DFT results

Task: estimate the r2SCAN+rVV10 result for a freestanding (110)-oriented tetragonal Hf₀.₅Zr₀.₅O₂ (P42/nmc) thin film with a thickness of 6 cation layers (indexed on a 3.6 × 3.6 × 5.2 Å cell, Hf and Zr in alternate planes, with 2 × (O replaced by 2 F) on each face per 26 Å² cell) (remark: not checked against measurements; it may have no barrier to the lower form; only metastable; the k-mesh can miss a band edge).
Answer: average bulk-based EA of the two surfaces 3.51 eV

Q: What does rev-vdW-DF2//r2SCAN+rVV10 give for the reaction WCl5 → WCl4* + Cl* at a full inhibitor layer of (dimethylamino)trimethylsilane (bound by SiMe3(NMe2) → SiC5H14N* + ½ H2; 2.0 per nm²), less one molecule per cell, on bare W(110) (1.48 nm² cell) (remark: not checked against measurements; other bonds change too)?
A: The reaction energy from the separated reactants to the adsorbed products is -6.74 eV.

Q: What does r2SCAN give for an O atom (bonded to 1 In, 2 Ga and 1 Zn at 1.85 to 2.44 Å) in amorphous In-Ga-Zn oxide (In:Ga:Zn = 1:2:1) (defect-free, quenched sample 2) (remark: such values missed their lab check; a learned potential made the glass)?
A: The C_Q(¹⁷O) is -3.30 MHz and the asymmetry ηQ of the quadrupole coupling tensor is 0.65.

Task: estimate the r2SCAN molecular dynamics result for a recoiling Ga atom in GaN (space group P6₃mc, No. 186) (wurtzite structure, bonded to 4 N, 192-atom cell at 0 K, kicked about 3° off the line of one of its bonds, away from that neighbour, 67° from pointing at a bonded neighbour, 72° from the c axis, on a line that passes 1.3 Å from the Ga atom 4.3 Å ahead, one trajectory after a recoil of 24.8 eV).
Answer: E_kin of the PKA at 57.14 fs 1.11 eV, E_kin of the PKA at 88.72 fs 0.23 eV, E_kin of the PKA at 130.83 fs 0.12 eV, E_kin of the PKA at 193.98 fs 0.17 eV, E_kin of the PKA at 292.22 fs 0.18 eV and E_kin of the PKA at 436.08 fs 0.08 eV

Q: What does r2SCAN+rVV10 give for initially bare bixbyite In2O3(111), after replacing 3.4 O per nm² by 2 Br each (1.78 nm² cell) (remark: a rebuilt layer, which a real surface needn't reach)?
A: The back-bond scission count per cell is 1.

Q: What does RPBE-D3//r2SCAN+rVV10 give for BCl3 adsorbed on Si(100)-(2×1), with one OH and one H on each dimer, and every OH on the same side of the row (coverage 0.85 per nm², intact) (remark: not checked against measurements; at best metastable, as a reacted form is lower in r2SCAN+rVV10)?
A: The ΔE_ads (negative means binding) is -0.78 eV.

Q: What does harmonic transition-state theory on optB88-vdW//rev-vdW-DF2 give for CH₃NH_ad → CH₂NH_ad + H_ad on TiSi₂(021) (C49 phase, Si termination, axes b > c > a) (remark: the same calculation in rev-vdW-DF2 missed its lab check on barriers)?
A: The log10 of the forward rate coefficient in s⁻¹ at 200 °C is -2.0, the log10 of the forward rate coefficient in s⁻¹ at 300 °C is 0.6 and the log10 of the forward rate coefficient in s⁻¹ at 400 °C is 2.4.

Q: What does harmonic transition-state theory on optB88-vdW//rev-vdW-DF2 give for the reaction Mo(HN(CH3)2)(N(CH3)2)(NH2)* → Mo(N(CH3)2)(NH2)* + HN(CH3)2* on Mo/N-terminated β-Mo2N(001) (remark: the same calculation in rev-vdW-DF2 missed its lab check on barriers; only an estimate, as no saddle converged)?
A: The log10 of the forward rate coefficient in s⁻¹ at 200 °C is 5.4, the log10 of the forward rate coefficient in s⁻¹ at 300 °C is 6.9, the log10 of the forward rate coefficient in s⁻¹ at 400 °C is 7.9 and the log10 of the reverse reaction rate per site in s⁻¹ at unit coverages and 300 °C is 4.8.

Q: What does PBE0-D3(BJ) give for gaseous PCl2(NEt2)?
A: The dipole moment is 3.61 D, the HOMO energy level is -7.32 eV, the calculated HOMO/LUMO gap, ΔEH-L is 6.56 eV, the zero point energy is 377.2 kJ/mol, the standard molar entropy at 298 K is 436 J/(mol K) and the harmonic wavenumber of the strongest infrared band is 1054 cm^-1.

Q: What does r2SCAN-D4//PBE0-D3(BJ) give for the gas-phase reaction ZnH(OtBu) → Zn(OtBu) + H?
A: The bond dissociation enthalpy, ΔH_298 is 331.1 kJ/mol.

Task: estimate the ωB97M-V//ωB97X-D3(BJ) result for loss of neutral SiH₃O from gas-phase Ga(OSiH₃)⁺ to give Ga⁺ (remark: not checked against measurements).
Answer: E_diss at 0 K 1.19 eV

Q: What does r2SCAN+rVV10 + SOC give for free-standing monolayer TiS3 (remark: such values missed their lab check)?
A: The energy of the top of the valence band, referenced to the vacuum level is -5.59 eV.

Q: What does transition-state theory on rev-vdW-DF2//r2SCAN+rVV10 give for the reaction RuO4 → RuO3* + O* at a full inhibitor layer of pyridine (bound by pyridine → C5H4N* + ½ H2; 4.7 per nm²), less one molecule per cell, on bare copper(111) (1.48 nm² cell, gas at 10 Pa) (remark: not checked against measurements; with estimated vibrations)?
A: The activation energy for reaction out of the adsorbed state from the Arrhenius equation at 250 °C is 0.52 eV, the log10 of the first-order rate constant for reaction of the adsorbed species, in s⁻¹, at 250 °C is 8.2, the log10 of the rate constant of the reverse reaction in s⁻¹ at 250 °C is 11.1 and the log10 of forward reaction events per site per second at 250 °C, disregarding the reverse reaction is 4.3.

Q: What does r2SCAN molecular dynamics give for one impact of a neutral 25 eV Cl atom on bare Ru(0001) (incident along the normal, aimed at a point 0.1 Å from the highest Ru atom, on a line that passes 0.10 Å from Ru at the top and 1.48 Å from Ru 2.0 Å below the top, slab at 0 K, depths below the host's highest atom, negative above it) (remark: one trajectory, not a mean)?
A: The rise in potential energy 0.7 fs into the simulation is -1.77 eV, the rise in potential energy 5.9 fs into the simulation is -2.85 eV, the rise in potential energy 11 fs into the simulation is -3.23 eV, the rise in potential energy 16.4 fs into the simulation is 8.08 eV, the rise in potential energy 19.6 fs into the simulation is 18.45 eV and the rise in potential energy 29.2 fs into the simulation is 0.04 eV.

Q: What does HSE06 give for interstitial H near the interface of amorphous HfO2 on amorphous InGa3Zn2O8 (3.4 Å into the amorphous HfO2 from interface 2, bonded to 1 O at charge +1, bonded to 2 Hf at charge -1) (remark: one site in one model)?
A: The net spin polarization N↑ − N↓ in charge state -1 is 0.00 μB, the distance from the H atom to its nearest bonded neighbor, Hf, in the -1 charge state is 1.95 Å and the IAO charge on the hydrogen atom (q = -1) is -0.26 e.

Task: estimate the r2SCAN result for a Zn atom (bonded to 4 O; 3.86 Å from the defect) at interstitial H (charge -1; as H on metal; nearest metals Zn at 1.7 Å, Zn at 1.7 Å, In at 2.8 Å, Ga at 3.0 Å and Zn at 3.4 Å) in amorphous phase of In-Ga-Zn-O with 1:1:4 cation stoichiometry (remark: not checked against measurements; a learned potential made the glass; usually not the lowest form at this charge; without the cell's charged background, about 0.2 eV higher per unit of positive charge; with the core hole its sign may differ).
Answer: Zn 1s BE shift (initial state only) vs. mean Zn BE of the defect-free film -0.20 eV and Zn 1s binding energy shift in the initial-state approximation, relative to the same atom without the defect -0.02 eV

Task: estimate the r2SCAN-D4//ωB97X-D3(BJ) result for the gas-phase dissociative ionization e⁻ + MoCl3(OtBu) → MoCl3 + OtBu⁺ (rearranged) + 2 e⁻ (remark: not checked against measurements).
Answer: thermochemical onset at 0 K 9.49 eV

Task: estimate the PBEsol ΔSCF on r2SCAN+rVV10 geometries result for a C atom (in C2F3O2; bonded to 3 F and C) of the adsorbed product of the step OH* + CF3COOH → O2CCF3* + H2O on hydroxylated monoclinic HfO2(-111), with 2.3 terminal OH and 2.3 bridging OH per nm² (coverage 0.76 per nm²) (remark: not checked against measurements; the product may have lower forms).
Answer: C 1s core-level shift with respect to C bound to 3 F and another C in gaseous CF₃COOH -1.55 eV

Q: What does rev-vdW-DF2 give for the band of the bend of GeH bonded to Ge and two Si (mixed with the bend of GeH bonded to three Si; 2 modes per cell) at the reacting site before the step Si-H* + MoO2Cl2 → Si-MoO2Cl* + HCl on H-terminated Si₀.₅Ge₀.₅(100)-(2×1) (one H per dimer atom) (1.2 nm² cell) (remark: not checked against measurements; one random arrangement of the alloy)?
A: The IIR per cell (E ⊥ surface) is 0.2 km/mol.

Task: estimate the a mean-field microkinetic model on optB88-vdW//rev-vdW-DF2 (worse than guessing on published processes) result for thermal atomic layer deposition of CoSi₂ on the silicon-terminated (111) surface of CoSi₂ from Co(N,N'-diisopropylacetamidinate)2 followed by SiH₄ (doses: 10 Pa for 2 s then 100 Pa for 10 s, with 5 s purges, iPr-amd: N,N'-diisopropylacetamidinate) (remark: this model missed its lab check; growth from the precursor alone may be false; the precursor already loosens a ligand as it lands; the model has no sink for the precursor's carbon, so any that stays limits growth; saturation is unsure, as dense layers rebuild the surface; self-limited growth, with solid Si3N4 favoured; growth that counts as self-limited may still rise with the dose).
Answer: net GPC (Co, 400 °C) 7.7 atoms/nm² and net GPC (Si, 400 °C) 15 atoms/nm²

Task: estimate the PBEsol result for Gd-doped wurtzite GaN with Gd on 33.3% of cation sites ((0001) film at +1% biaxial strain, one quasi-random Ga32Gd16N48 cell) (remark: not checked against measurements).
Answer: longitudinal wave velocity along the c axis at constant electric displacement 5.70 km/s

Q: What does LAK on r2SCAN geometries give for a Ga atom (neighbours O at 1.83, 1.86, 1.89 and 1.98 Å; H at 2.11 Å; nearest metal Ga at 3.08 Å; 2.11 Å from the defect) at interstitial H (charge 0; as H on metal; nearest metals Ga at 2.1 Å, Ga at 2.5 Å, In at 2.5 Å, Ga at 2.6 Å and Ga at 3.1 Å) in indium gallium oxide (amorphous, 1 In per 2 Ga) (remark: a learned potential made the glass; this form is never the stable one in HSE06)?
A: The site-projected s spin magnetisation (PAW sphere) is -0.007 electrons, the p-orbital spin population in the atom's PAW sphere is -0.005 electrons and the d contribution to the atomic spin moment inside the PAW sphere is 0.008 electrons.

Q: What does DD-r2SCAN give for an In-site vacancy (V(In)) in CuAu-I ordered InGaAs₂ (an ordered alloy, in its lowest form at each charge) (remark: not checked against measurements)?
A: The defect relaxation volume for q = 0 is -19.5 Å3, the slope of the defect formation energy versus biaxial strain in the (001) plane (tensile positive) for charge state 0 is 165 meV/%, the lower limit over orientations of the formation energy vs. tensile strain slope, [100] uniaxial stress in the tetragonal setting, charge 0 is 78 meV/% and the max ∂E_form/∂ε for uniaxial stress along tetragonal [100], tension positive, maximum taken over orientations, charge state q = 0 is 83 meV/%.

Task: estimate the ωB97M-V/SMD//B3LYP-D4 result for the aqueous etch step in which acetic acid breaks the In-P bond of the InP model cluster In(OH)₂(H₂O)-PH₂ (3 further explicit waters, etchant at 1 mol/L, a path on which the metal first binds the new group) (remark: this method missed its lab check; in ωB97M-V/SMD it lies below a neighboring minimum, so is no barrier from that side; includes the metal's uptake of water; the metal may hold too few waters).
Answer: ΔG‡ of TS4 (In–P bond scission) measured from the separated reactants at 25 °C -2.4 kJ/mol

Q: What does r2SCAN give for a Zn atom (bonded to 4 O; 2.97 Å from the defect) at interstitial H (charge +1; as a hydroxyl; nearest metals Zn at 2.4 Å, Zn at 2.6 Å, Zn at 2.6 Å, Zn at 3.0 Å and Ga at 3.0 Å) in gallium zinc oxide (amorphous, 1 Ga per 5 Zn) (remark: not checked against measurements; a learned potential made the glass; without the cell's charged background, about 0.2 eV higher per unit of positive charge; with the core hole its sign may differ)?
A: The Zn 1s BE shift (initial state only) vs. mean Zn BE of the defect-free film is 0.35 eV and the Zn 1s binding energy shift in the initial-state approximation, relative to the same atom without the defect is 0.12 eV.

Task: estimate the LDA result for wurtzite AlN with Zn on 8.33% of the cation sites and Ti on 8.33% of the cation sites ((0001) film at -3% biaxial strain, one quasi-random Al40Zn4Ti4N48 cell) (remark: not checked against measurements).
Answer: cell length a 3.026 Å and c-axis lattice constant 5.059 Å

Task: estimate the PBEsol result for substitutional Mg at the Al site of the Σ5 (310)[001] symmetric tilt grain boundary in CsCl-type NiAl (one solute atom per 0.78 nm²) (remark: not checked against measurements).
Answer: E_seg at the most stable segregation site, relative to a substitutional site in bulk NiAl (negative if bound) -0.36 eV

Q: What does transition-state theory on rev-vdW-DF2//r2SCAN+rVV10 give for W(CO)6 adsorbed on a full inhibitor layer of (dimethylamino)trimethylsilane (bound by SiMe3(NMe2) + H* → SiC3H9* + C2H7N; 2.8 per nm²), less one molecule per cell, on amorphous SiO₂ with 4.1 OH per 100 Å² of surface (1.45 nm² cell) (remark: not checked against measurements; one patch of a glass that a learned potential made; the slab has a lower form; with estimated vibrations)?
A: The Arrhenius activation energy Ea,des for desorption of the intact molecule, T = 250 °C is 0.39 eV, the log10 of the rate coefficient for molecular desorption in s⁻¹ at 150 °C is 11.8 and the log10 of the rate coefficient for molecular desorption in s⁻¹ at 250 °C is 12.8.

Q: What does PBE0-D3(BJ)//ωB97X-D3(BJ) give for gaseous TaF5(AsH3) (name: (arsine)pentafluorotantalum) (remark: not checked against measurements)?
A: The vertical ionization energy is 11.59 eV, the adiabatic ionization potential (cation consists of loosely bound fragments) is 9.60 eV, the vertical electron affinity is 0.35 eV, the adiabatic electron affinity is 0.85 eV and the E(neutral) − E(anion) at the anion's equilibrium geometry is 1.68 eV.

Q: What does B2GP-PLYP-D3(BJ)//ωB97X-D3(BJ) give for the loss of CO from MoCl(CO)₄ to give MoCl(CO)₃ in the gas phase (remark: not checked against measurements)?
A: The bond dissociation energy at 0 K is 1.09 eV.

Task: estimate the PBE0-D3(BJ) result for the gas-phase reaction Ba(EtCp)2 → Ba(EtCp) + EtCp.
Answer: shortest Ba-C separation between the reactant's central atom and its leaving ligand 2.894 Å, maximum Ba-C distance to the leaving ligand in the reactant 2.950 Å, summed Wiberg-Mayer bond order to the departing ligand 0.37, total Bader charge of the departing ligand in the reactant complex -0.72 e and unrelaxed electronic dissociation energy 390 kJ/mol

Q: What does optB88-vdW//r2SCAN+rVV10 give for the reaction InCp → In* + C5H5* (InCp = (cyclopentadienyl)indium) on bare TiN(100) surface (1.16 nm² cell) (remark: not checked against measurements)?
A: The reaction energy from the separated reactants to the adsorbed products is -1.15 eV.